At the HSE06 level, Ge2Si7Sn (P1, triclinic) shows a theoretical band gap of 0.80 eV.
At the PET-OMAD-S (machine-learned potential) level, Au3Bi3In2Sn intermetallic (P3m1, trigonal) shows an energy of formation of -0.11 eV per atom.
At the MACE-MPA-0 (machine-learned potential) level, Ag3Pd (Pm-3m) shows a shear modulus (Hill average) of 36.32 GPa, a Young's modulus (Hill average) of 97.22 GPa, a highest zone-centre vibration of the computed cell of 162.1 cm⁻¹, an energy of mixing from Ag and Pd in the Fm-3m structure of -60.02 meV/atom, a Poisson's ratio (Hill average) of 0.338 and a longitudinal speed of sound in a polycrystal of 3.789 km/s.
According to r²SCAN, the (11-20) surface of SrAlSi (P-6m2) (8.5 Å film) has a work function of 3.74 eV.
At the HSE06 level, a sheet of PbZnTe2 (P63mc) (3 layers) (remark: doubtful) shows an electron affinity of 4.02 eV.
According to MACE-MPA-0+D3(BJ) (machine-learned potential), In4STe3 (Pm, monoclinic) has an energy of formation of -0.33 eV per atom.
According to PBEsol, the Al3PSb2 (100) surface (Imm2, orthorhombic) (10.5 Å film) has a surface energy of 0.67 J/m².
At the MACE-MPA-0 (machine-learned potential) level, the neutral selenium vacancy (VSe) in S3SeSnZr (P3m1, trigonal) (24-atom cell, from the pure elements) (remark: doubtful: it includes the strain energy of another functional's geometry) shows a defect formation energy of 2.21 eV.
According to HSE06@PBE, a two-dimensional (2D) nanosheet of ClPZn2 has a theoretical band gap of 1.09 eV.
According to r²SCAN, a (001) film of MoNi (about 11 Å thick ({001} on the underlying tetragonal axes), with Nb for the outermost Mo) has a density of states within about 0.2 eV of the Fermi level of 0.970 states/eV per atom, a spin polarisation near the Fermi level of 25.13 % and a largest spin moment on one atom of 0.577 μB.
At the LDA level, spinel GeNi2O4 (remark: doubtful) shows a net moment of 0.57 μB per atom.
According to PBE, the (11-20) surface plane of Y2Ni2BiSb (yttrium nickel bismuth antimonide) (R3m, rhombohedral) (9.1 Å film) has a surface energy of 1.15 J/m².